Computed values

crystal	case	functional	remark	result
the reactant complex of the gas-phase abstraction Ir(EtCp)(CO)2 + OH → Ir(cyclo[C(CHCH3)CHCHCHCH])(CO)2 + H2O	doublet	ωB97X-D3(BJ)	-	entropy at 298 K and 1 bar relative to the separated reactants -133.2 J/(mol K); Ir-O distance (additional bond between the two reactants) 2.36 Å; Ir-O Mayer bond order (additional bond between the two reactants) 0.48; total Hirshfeld charge on the first reactant's atoms 0.31 e; net spin population on the first reactant's atoms 0.59
product complex of the gas-phase ligand exchange Zr(N(CH3)2)4 + SiH2Cl2 → Zr(N(CH3)2)3Cl + SiH2ClN(CH3)2	spin singlet	ωB97X-D3(BJ)	-	entropy at 298 K and 1 bar relative to the separated reactants -231.9 J/(mol K); N-Si distance (additional bond between the two reactants) 2.01 Å; N-Si Mayer bond order (additional bond between the two reactants) 0.57; total Hirshfeld charge on the first reactant's atoms 0.37 e
reactant complex of the gas-phase abstraction MoHCp(CO)3 + NH2 → MoCp(CO)3 + NH3	spin multiplicity 2	ωB97X-D3(BJ)	-	entropy at 298 K and 1 bar relative to the separated reactants -103.9 J/(mol K); total Hirshfeld charge on the first reactant's atoms -0.01 e; net spin population on the first reactant's atoms 0.03
the reactant complex of the gas-phase protolysis Si(CH3)(OH)3 + H2O → Si(OH)4 + CH4	singlet	ωB97X-D3(BJ)	-	entropy at 298 K and 1 bar relative to the separated reactants -138.0 J/(mol K); total Hirshfeld charge on the first reactant's atoms -0.02 e
intermediate in the gas-phase exchange of ligands between MoH(O)2Cl and AlH3 to give MoH2(O)2 and AlH2Cl	singlet, containing the reactant's Mo–Cl bond and the product's Mo–H bond but no other reacting bond	ωB97X-D3(BJ)	-	entropy at 298 K and 1 bar relative to the separated reactants -130.3 J/(mol K); O-Al distance (additional bond between the two reactants) 1.71 Å; O-Al Mayer bond order (additional bond between the two reactants) 1.01; total Hirshfeld charge on the first reactant's atoms -0.25 e
reactant complex of the gas-phase oxidative addition Rh(EtCp)(CO) + SiH2Cl2 → RhH(SiHCl2)(EtCp)(CO)	spin singlet	ωB97X-D3(BJ)	-	entropy at 298 K and 1 bar relative to the separated reactants -177.4 J/(mol K); Rh-Cl distance (additional bond between the two reactants) 2.39 Å; Rh-Cl Mayer bond order (additional bond between the two reactants) 0.49; total Hirshfeld charge on the first reactant's atoms 0.12 e
the reactant complex of the gas-phase protolysis WO(CH3O)F3 + CH3OH → WO(CH3O)2F2 + HF	singlet	ωB97X-D3(BJ)	-	entropy at 298 K and 1 bar relative to the separated reactants -171.6 J/(mol K); total Hirshfeld charge on the first reactant's atoms -0.20 e
entrance-channel complex of the gas-phase W(OH)Cl4 + H2O → W(OH)2Cl3 + HCl protolysis	spin multiplicity 2	ωB97X-D3(BJ)	-	entropy at 298 K and 1 bar relative to the separated reactants -146.0 J/(mol K); total Hirshfeld charge on the first reactant's atoms -0.24 e; net spin population on the first reactant's atoms 1.00
product complex of the vapor-phase ligand redistribution TaH3(CH3O)2 + SiH4 → TaH4(CH3O) + SiH3OCH3	spin singlet	ωB97X-D3(BJ)	-	entropy at 298 K and 1 bar relative to the separated reactants -141.0 J/(mol K); Ta-Si distance (additional bond between the two reactants) 3.14 Å; Ta-Si Mayer bond order (additional bond between the two reactants) 0.17; total Hirshfeld charge on the first reactant's atoms 0.03 e
product complex of the gas-phase silylation Ir(acac)3 + SiH4 → Ir(SiH3)(acac)2 + Hacac	singlet; Hacac: acetylacetone (enol), acac: acetylacetonate	ωB97X-D3(BJ)	-	entropy at 298 K and 1 bar relative to the separated reactants -113.0 J/(mol K); O-H distance (additional bond between the two reactants) 1.61 Å; O-H Mayer bond order (additional bond between the two reactants) 0.16; total Hirshfeld charge on the first reactant's atoms -0.08 e
product complex of the vapor-phase ligand redistribution SiF2(CH2CH3)2 + Zn(C2H5)2 → SiF(CH2CH3)3 + Zn(C2H5)F	spin singlet	ωB97X-D3(BJ)	-	entropy at 298 K and 1 bar relative to the separated reactants -170.4 J/(mol K); total Hirshfeld charge on the first reactant's atoms -0.24 e
intermediate in the gas-phase exchange of ligands between Rh(CH3)3F3 and Al(CH3)3 to give Rh(CH3)4F2 and Al(CH3)2F	doublet, whose only reacting bonds are the old Rh-F and the new Al-F	ωB97X-D3(BJ)	a species has a lower, rearranged form	entropy at 298 K and 1 bar relative to the separated reactants -147.3 J/(mol K)
the product complex of the gas-phase ligand exchange TaF5 + In(CH3)3 → Ta(CH3)F4 + In(CH3)2F	singlet	ωB97X-D3(BJ)	-	entropy at 298 K and 1 bar relative to the separated reactants -173.1 J/(mol K); F-In distance (additional bond between the two reactants) 2.23 Å; F-In Mayer bond order (additional bond between the two reactants) 0.25; total Hirshfeld charge on the first reactant's atoms -0.30 e
the product complex of the gas-phase ligand exchange RhCl3 + SiH2Cl2 → RhHCl2 + SiHCl3	singlet	ωB97X-D3(BJ)	a ground state's spin is unsure	entropy at 298 K and 1 bar relative to the separated reactants -173.2 J/(mol K)
product complex of the vapor-phase ligand redistribution Al(CH3)2Cl + SnCl4 → Al(CH3)Cl2 + Sn(CH3)Cl3	spin singlet	ωB97X-D3(BJ)	-	entropy at 298 K and 1 bar relative to the separated reactants -166.3 J/(mol K); Al-Cl distance (additional bond between the two reactants) 2.36 Å; Al-Cl Mayer bond order (additional bond between the two reactants) 0.54; total Hirshfeld charge on the first reactant's atoms 0.02 e
reactant complex for gas-phase oxidative addition of H2O to Ru(CH2CHCHCH2)(CO)2 to give RuH(CH2CHCHCH2)(OH)(CO)2	spin singlet	ωB97X-D3(BJ)	-	entropy at 298 K and 1 bar relative to the separated reactants -138.4 J/(mol K); total Hirshfeld charge on the first reactant's atoms -0.16 e
the reactant complex of the gas-phase protolysis Hf(CH3O)4 + CH3CH2OH → Hf(CH3CH2O)(CH3O)3 + CH3OH	singlet	ωB97X-D3(BJ)	-	entropy at 298 K and 1 bar relative to the separated reactants -166.2 J/(mol K); total Hirshfeld charge on the first reactant's atoms -0.19 e
intermediate of the gas-phase ligand exchange Ti(N(CH3)2)3Cp + AlH3 → TiH(N(CH3)2)3 + AlH2Cp	singlet state, after bond formation but before bond cleavage	ωB97X-D3(BJ)	-	entropy at 298 K and 1 bar relative to the separated reactants -152.5 J/(mol K); Ti-Al distance (additional bond between the two reactants) 3.13 Å; Ti-Al Mayer bond order (additional bond between the two reactants) 0.25; total Hirshfeld charge on the first reactant's atoms 0.19 e
gas-phase ScHBr2···SiH4 adduct formed prior to ligand exchange to ScH2Br and SiH3Br	spin singlet	ωB97X-D3(BJ)	-	entropy at 298 K and 1 bar relative to the separated reactants -127.8 J/(mol K); Sc-Si distance (additional bond between the two reactants) 2.91 Å; Sc-Si Mayer bond order (additional bond between the two reactants) 0.26; Sc-H distance (additional bond between the two reactants) 2.30 Å; Sc-H Mayer bond order (additional bond between the two reactants) 0.14; total Hirshfeld charge on the first reactant's atoms -0.23 e
intermediate in the gas-phase formation of Mo(NH2)2I4 from MoI4 and N2H4 via oxidative addition	2S + 1 = 3, old and new bonds coexisting	ωB97X-D3(BJ)	-	entropy at 298 K and 1 bar relative to the separated reactants -173.4 J/(mol K); total Hirshfeld charge on the first reactant's atoms -0.44 e; net spin population on the first reactant's atoms 1.97
product complex of the vapor-phase ligand redistribution VCl4 + AlH(CH3)2 → VHCl3 + Al(CH3)2Cl	spin multiplicity 2	ωB97X-D3(BJ)	-	entropy at 298 K and 1 bar relative to the separated reactants -161.2 J/(mol K); Cl-Al distance (additional bond between the two reactants) 2.31 Å; Cl-Al Mayer bond order (additional bond between the two reactants) 0.57; total Hirshfeld charge on the first reactant's atoms -0.06 e; net spin population on the first reactant's atoms 1.06
reactant complex for gas-phase oxidative addition of CH3OH to NiCl2 to give NiH(CH3O)Cl2	triplet multiplicity	ωB97X-D3(BJ)	-	entropy at 298 K and 1 bar relative to the separated reactants -125.2 J/(mol K); total Hirshfeld charge on the first reactant's atoms -0.23 e; net spin population on the first reactant's atoms 1.94
the product complex of the gas-phase ligand exchange Ir(CH2CHCHCH2)Cp + Al(CH3)3 → Ir(CH2CHCHCH2)(CH3) + Al(CH3)2Cp	singlet	ωB97X-D3(BJ)	-	entropy at 298 K and 1 bar relative to the separated reactants -188.6 J/(mol K); Ir-Al distance (additional bond between the two reactants) 2.47 Å; Ir-Al Mayer bond order (additional bond between the two reactants) 0.54; total Hirshfeld charge on the first reactant's atoms 0.18 e
reactant complex of the gas-phase protolysis Pt(CH3)2(cod) + HBr → Pt(CH3)(cod)Br + CH4	singlet; cod: 1,5-cyclooctadiene	ωB97X-D3(BJ)	-	entropy at 298 K and 1 bar relative to the separated reactants -130.9 J/(mol K); Pt-H distance (additional bond between the two reactants) 2.16 Å; Pt-H Mayer bond order (additional bond between the two reactants) 0.12; total Hirshfeld charge on the first reactant's atoms 0.08 e